Calculated properties

According to PBEsol ΔSCF on r2SCAN+rVV10 geometries, a C atom (bonded to 3 H and N; one of 8 alike) of intact adsorbed Zr(NMe2)4 on monoclinic HfO$_2$ ($\bar{1}$11) surface after fluorination (18.3 × 10¹⁴ F atoms/cm²) (coverage 0.76 per nm²) (remark: its lab check passed, but had no case like this; the surface is metastable, as it has a lower form; a bond of the surface opens) has an E$_B$(C 1s) (adsorbate-free surface E$_{vac}$ = 0, calibrated to one experimental line) of 292.18 eV. According to HSE06-D3(BJ)//r2SCAN+rVV10 with a CCSD(T) cluster correction, the etch step (*O)SiF3 + HF(g) + H2O(g) → *OH + H2O(g) + SiF4(g) (HF breaking the last Si-O back bond, with H2O as the proton's relay; once the site has reacted with 2 HF) on α-cristobalite SiO$_2$(101) with 4.9 × 10¹⁴ NH$_2$ cm⁻² (1.63 nm² cell) (remark: r2SCAN+rVV10 missed its lab check on barriers; a higher saddle may lie on the way; a lower path may exist; the saddle covers only a later part of the step; the surface is metastable, as it has a lower form) has a transition-state energy relative to the separated reactants of -0.10 eV.